Calculated properties

Task: estimate the HSE06 result for MgInGaO4 in R3m.
Answer: computed band gap 3.75 eV

Task: estimate the HSE06 result for BaMgCdAs2 in P3m1.
Answer: computed least direct gap 1.31 eV and computed band gap with spin-orbit coupling 1.22 eV

Q: What does r2SCAN give for Zn3As2 in P42/nmc?
A: The computed band gap is 0.23 eV.
Experiment gives Zn3As2 (α) a band gap of 0.93 eV (298 K).

Q: What does r2SCAN give for Y2RuAl in P4/mmm?
A: The colour CIELAB (L*) is 76, the colour CIELAB (a*) is 3, the colour CIELAB (b*) is 0.00 and the colour CIELAB (C*) is 3.